First-principles data

Task: estimate the RPBE result for Sn diffusion along the Rh(111)/O-terminated α-quartz SiO2(0001) coincidence interface (13:4 supercell match, relative rotation 13.9°, with the strain (-1.5% and -1.5%) applied to SiO2) (remark: the same calculation in r2SCAN missed its lab check; an idealized interface; metastable, as the host can rebuild around the defect; may depend on the cell's width).
Answer: activation energy in the easiest direction minus the bulk value -0.82 eV and activation energy of the triple product sδD_gb minus that of bulk diffusion (easiest direction) -1.71 eV

Q: What does GGA-PBEsol give for diffusion of Re along the Σ9 (221)[1-10] symmetric tilt grain boundary of fcc Ir (remark: the same calculation in r2SCAN missed its lab check; not relaxed in its magnetic state)?
A: The activation energy in the easiest direction minus the bulk value is -1.82 eV and the activation energy of the triple product sδD_gb minus that of bulk diffusion (easiest direction) is -1.96 eV.

Task: estimate the RPBE result for Ga diffusion along the symmetric tilt grain boundary of hcp Ru with boundary plane (10-12) and tilt axis [1-210] (remark: the same calculation in r2SCAN missed its lab check; may depend on the cell's width).
Answer: activation energy in the easiest direction minus the bulk value -1.10 eV and activation energy of the triple product sδD_gb minus that of bulk diffusion (easiest direction) -1.66 eV

Q: What does RPBE give for fluorine diffusion along the coincidence-site-lattice interface between copper (111) and nitrogen-terminated TiN(111) (4:3 supercell match, relative rotation 30°, with the strain (-2.4% and -2.4%) applied to TiN) (remark: the same calculation in r2SCAN missed its lab check; an idealized interface; some host atoms leave their sites in the lowest form)?
A: The activation energy in the easiest direction minus the bulk value is -0.47 eV and the activation energy of the triple product sδD_gb minus that of bulk diffusion (easiest direction) is -1.38 eV.